Calculated properties

Crystal, Symmetry, Functional, Density of states N(E) averaged over approximately E_F ± 0.4 eV [states/eV per atom], Spin polarization near the Fermi level [%], Largest atomic spin magnetic moment [μB]
FePdPb4, No. 97, r2SCAN, 0.638, -36.76, 3.024